{"formula": "BaCaBi2O4I2", "sg": "Amm2", "case": "under biaxial strain of +2% in the (001) plane", "xc": "DFT (PBEsol)", "atomic volume [Å³ per atom]": 23.2}
{"formula": "HfZr3Sn2N2", "sg": "P3m1", "xc": "r2SCAN meta-GGA", "mean density of states in a window of roughly ±0.2 eV centred on E_F [states/eV per atom]": 0.410}
{"formula": "TiAl2", "sg": "Cmmm", "case": "under biaxial strain of -1% in the (100) plane", "xc": "DFT (PBEsol)", "mean density of states in a window of roughly ±0.2 eV centred on E_F [states/eV per atom]": 0.448, "total energy per atom referenced to zero strain [meV per atom]": 2.294, "avg. in-plane stress (+ = tension) [GPa]": -2.418}
{"formula": "Hg4SSe2Te", "sg": "P3m1", "case": "on the lattice of Cd4SSe2Te", "xc": "HSE06 hybrid DFT", "theoretical band gap [eV]": 0.00}